When a 2D slab of V3Te2 [I4/mmm] (2 monolayers) is calculated with HISS+SOC, the average DOS within approximately ±0.2 eV of the Fermi level is 0.382 states/eV per atom.